Calculated properties

At the DFT-r2SCAN level, RbCaH3 (space group Pm-3m) shows a theoretical band gap of 3.77 eV. According to r²SCAN+rVV10, the (041) surface of RaSbO2Br (space group Cmcm) has a surface energy of 0.59 J/m². At the DFT-r2SCAN level, a ZrCuSiAs(112) slab (space group P4/nmm) shows a work function of 4.41 eV. According to r²SCAN+rVV10, MgCN2 (space group R-3m) has a net moment of 0.00 μB per atom. According to DFT-r2SCAN, Sc4FeAl3 (space group P4/mmm) has a shear modulus of 49 GPa and a Young's modulus of 123 GPa. At the r²SCAN+U level, MgHgO2 (space group R-3m) shows a density of 8.00 g/cm³ and an energy above competing phases of -2 meV/atom. According to DFT-r2SCAN, half-Heusler LiGaSi has an energy of formation of -0.21 eV per atom. At the DFT-r2SCAN level, the (100) surface of Ti3Zn3C (space group Fd-3m) shows a surface energy of 2.27 J/m². At the DFT-r2SCAN level, a RhSbAs(010) slab (space group P21/c) shows a surface energy of 1.13 J/m². At the DFT-r2SCAN level, Sc4Rh7Ge6 (space group Im-3m) shows a theoretical band gap of 0.00 eV. At the r²SCAN+U level, Rb2Mn3O4 (space group C2/c) shows an energy of formation of -1.79 eV per atom. According to DFT-r2SCAN, TiNb5C4 (space group C2/m) has a volume of 12.9 Å³ per atom. At the AFQMC on cohesion (against r²SCAN) level, chalcopyrite BeSnAs2 shows a correction by AFQMC to the cohesive energy of 0.03 eV per atom. According to DFT-r2SCAN, HfNb3 (space group Immm) has a volume of 18.9 Å³ per atom. According to r²SCAN+rVV10, Cs3AlTe3 (space group P21/c) has a net moment of 0.00 μB per atom. At the r²SCAN+rVV10 level, La3SiSb (space group Cmmm) shows a bulk modulus of 57 GPa. According to DFT-r2SCAN, the (01-12) surface of TlSr2SbO6 (space group R-3) has a surface energy of 1.14 J/m². According to DFT-r2SCAN, CoTi2S4 (space group C2/m) has an energy of formation of -1.34 eV per atom. According to DFT-r2SCAN, a MgAl2GeN4(010) slab (space group Pmn21) has an ionization potential of 4.91 eV. At the DFT-r2SCAN level, Ag3Au5 (space group Cmmm) shows a bulk modulus of 134 GPa. According to DFT-HSE06, kesterite Ag2ZnGeS4 (space group I-4) has a net moment of 0.00 μB per atom. At the DFT-r2SCAN level, FeCo3 (space group P-6m2) shows a largest atomic moment of 2.82 μB, a magnetisation of 2.13 T, a size of the spin polarisation at Fermi level of 70 % and a lead of parallel spins over the best other order of 117.7 meV per magnetic atom. At the DFT-r2SCAN level, YMn4P2 (space group P42/mnm) shows a shear modulus of 78 GPa and a Young's modulus of 181 GPa. At the DFT-r2SCAN level, Lu3Ru (space group Pnma) shows a volume of 24.2 Å³ per atom.